We ran DFT (PBEsol) on Ge substituting for Ga in GaAlB2N4 [R3m] (1 in 4) and found that its lattice parameter along the a axis is 2.852 angstrom, its cell parameter along the c axis is 28.33 angstrom, its mean distance between the dopant and its 4 nearest neighbours is 1.828 angstrom and its lattice volume change on a per-atom basis is -0.533 %.
When B substituting for Si (site 4 of 4) in SnSi2Ge3 [P1] (1 in 12) is calculated with DFT (PBEsol), the lattice parameter along the a axis is 3.993 angstrom, the lattice parameter b is 8.053 angstrom, the cell parameter along the c axis is 9.030 angstrom, the mean distance between the dopant and its 4 nearest neighbours is 2.160 angstrom and the lattice volume change on a per-atom basis is -2.443 %.
We ran DFT-LDA on GeSi<sub>2</sub>N<sub>4</sub> [Pm] and found that its lattice parameter along the a axis is 7.689 angstrom, its lattice parameter b is 2.947 angstrom, its cell parameter along the c axis is 7.717 angstrom, its density ρ is 4.040 g/cc, its avg. NN distance r<sub>NN</sub> is 1.738 angstrom and its lattice parameter β (conventional cell) is 119.7 °.
When Si<sub>2</sub>CGe [P3m1] is calculated with DFT (PBEsol), the lattice parameter along the a axis is 3.420 angstrom and the cell parameter along the c axis is 5.923 angstrom.